Simulation summary

rhombohedral F6 Ga1 Tl1 (#148), Si_Ga center, 1-in-4 replacement by HSE06 (remark: doubtful: it includes the strain energy of another functional's geometry) => substitution energy E_sub -2.12 eV
chalcopyrite ZnSiP2 (I-42d), Br substituting for P, 1 in 16 by SG4 => substitution energy E_sub 1.83 eV